With r²SCAN+rVV10, we obtain for TiSnS3 (Pnma) a maximum phonon wavenumber of 376 cm^-1, a highest Γ-point LO phonon wavenumber of 376 cm^-1, an average phonon frequency of 199 cm^-1, a Debye temp. (from avg. phonon frequency) of 381 K, a widest phononic band gap of 0 cm^-1 and a zero-point energy of 36.9 meV atom⁻¹.
With r²SCAN+rVV10, we obtain for Cs2Ni3S4 (P6_3/mmc) (T = 600 K) a cubic-to-harmonic force ratio in percent at classical thermal displacements of 29, a percentage contribution of four-phonon processes to the scattering of heat-carrying phonons of 14 and a percentage of κ_lat carried by phonon coherences of 7.
Calculations on electrons in SiSe2 (P21/c) with HSE06 + spin-orbit coupling yield a maximum PF/τ at 300 K of 8.2 ×10¹⁰ W/(m K² s), a maximum PF/τ at 600 K of 18 ×10¹⁰ W/(m K² s) and a maximum PF/τ at 900 K of 27 ×10¹⁰ W/(m K² s).
With HSE06 + spin-orbit coupling, we obtain for p-type transport in tetragonal thallium indium telluride a maximum PF/τ at 300 K of 3.3 ×10¹⁰ W/(m K² s), a maximum PF/τ at 600 K of 8.2 ×10¹⁰ W/(m K² s) and a maximum PF/τ at 900 K of 15 ×10¹⁰ W/(m K² s).